DFT results

Task: estimate the SevenNet-l3i5 (machine-learned potential) result for rhombohedral HfZnAs2 (R-3m, No. 166).
Answer: VRH shear modulus G 15.00 GPa, Young's modulus (Voigt–Reuss–Hill average) 42.57 GPa, single-crystal elastic constant C11 113.4 GPa, single-crystal elastic constant C12 60.29 GPa, single-crystal elastic constant C13 78.24 GPa and single-crystal elastic constant C33 148.8 GPa